DFT results

We ran DFT (r2SCAN) on the (010) face of orthorhombic Rb<sub>2</sub>CdZn<sub>4</sub>As<sub>4</sub> in Cmcm and found that its surface energy is 0.46 J/m2.
When the (11-22) face of trigonal Be<sub>13</sub>SnTe<sub>14</sub> in P3m1 is calculated with r2SCAN+rVV10 (remark: perhaps lowered by a distortion), the surface energy is 0.58 J/m2.
We ran DFT (r2SCAN) on the (010) face of orthorhombic Nd<sub>4</sub>Zn<sub>12</sub>PbSnGe<sub>4</sub> in Pmm2 (alternative termination) and found that its surface energy is 0.76 J/m2.
We ran DFT (r2SCAN) on the (10-11) surface of In3SbO6 in R-3 (remark: may be polar) and found that its surface energy is 0.43 J/m2.
We ran DFT (r2SCAN) on the (0001) face of rhombohedral SrLa<sub>2</sub>O<sub>4</sub> in R-3m and found that its surface energy is 0.41 J/m2.
We ran DFT (r2SCAN) on the (0001) face of hexagonal CoAl<sub>3</sub> in P6<sub>3</sub>/mmc (NSP calculation) and found that its surface energy is 1.71 J/m2.
When the (011) face of monoclinic NaAg<sub>3</sub>Bi<sub>2</sub>Ni<sub>4</sub>V<sub>6</sub>O<sub>24</sub> in C2/c is calculated with r2SCAN+U, the surface energy is 0.87 J/m2.
When the (110) surface of CuAg2Ge2Si3P6 in I-42m is calculated with DFT (r2SCAN), the surface energy is 1.02 J/m2.
We ran DFT (r2SCAN) on the (12-32) face of rhombohedral CaY<sub>3</sub>Sc<sub>4</sub>Te<sub>8</sub> in R-3m and found that its surface energy is 0.60 J/m2.
When the (301) face of monoclinic InAl<sub>4</sub>N<sub>5</sub> in P2<sub>1</sub> is calculated with r2SCAN+rVV10, the surface energy is 2.45 J/m2.
We ran DFT (r2SCAN) on the (001) surface of CaIrSi in P4/nmm and found that its surface energy is 0.51 J/m2.
We ran r2SCAN+rVV10 on the (201) face of tetragonal Li<sub>16</sub>Cu<sub>3</sub>Ag<sub>4</sub>AuSb<sub>8</sub> in P-4m2 and found that its surface energy is 0.65 J/m2.
When the (001) face of orthorhombic Ru<sub>2</sub>InGa<sub>4</sub>Al in Pnnm is calculated with DFT (r2SCAN) (remark: may be polar), the surface energy is 1.47 J/m2.
We ran r2SCAN+rVV10 on the (001) face of monoclinic Cd<sub>3</sub>Zn<sub>5</sub>Br<sub>16</sub> in P2<sub>1</sub>/m and found that its surface energy is 0.08 J/m2.
When the (001) face of tetragonal Mg<sub>4</sub>Be<sub>16</sub>Se<sub>17</sub>S<sub>3</sub> in P-4m2 is calculated with r2SCAN+rVV10, the surface energy is 1.30 J/m2.
When the (021) face of α-PbO2-type MgF<sub>2</sub> is calculated with DFT (r2SCAN), the surface energy is 0.88 J/m2.